{"formula": "α-cristobalite SiO2(101) with 4.9 single silanols per nm²", "case": "O atom (in a molecule with no bond to the surface; bonded to C; one of 2 alike) of intact adsorbed RuCpEt(CO)2, coverage 0.61 per nm²", "xc": "r2SCAN+rVV10", "O–C bond length [angstrom]": 1.15, "vertical position with respect to the top non-H surface atom prior to adsorption [angstrom]": 2.7}
{"formula": "a-Si3N4 whose surface holds 4.3 F and 4.3 NH per nm²", "case": "O atom (in CO; bonded to C) of reacted CO (inserted into a surface Si-N bond), coverage 0.86 per nm²", "xc": "r2SCAN+rVV10", "remark": "one small patch, and a learned potential made the glass; the surface is metastable, as it has a lower form; other products may be lower", "O–C bond length [angstrom]": 1.22, "vertical position with respect to the top non-H surface atom prior to adsorption [angstrom]": 0.6}
{"formula": "hydroxylated monoclinic HfO2 (001) facet with 7.6 μ-OH groups per nm²", "case": "O atom (in CHO2; bonded to C, and to Hf of the surface) of reacted HCOOH (split into CHO2 (on Hf) and H (on O)), coverage 0.95 per nm²", "xc": "r2SCAN+rVV10", "remark": "other products may be lower", "O–C bond length [angstrom]": 1.27, "O–Hf bond length to the surface [angstrom]": 2.18, "vertical position with respect to the top non-H surface atom prior to adsorption [angstrom]": 0.9}
{"formula": "adsorbate-free Mo (110) facet", "case": "O atom (bonded to C and Si, and to Mo of the surface; one of 2 alike) of intact adsorbed (3-aminopropyl)triethoxysilane, coverage 0.65 per nm²", "xc": "r2SCAN+rVV10", "O–C bond length [angstrom]": 1.46, "O–Si bond length [angstrom]": 1.67, "O–Mo bond length to the surface [angstrom]": 2.24, "vertical position with respect to the top non-H surface atom prior to adsorption [angstrom]": 2.3}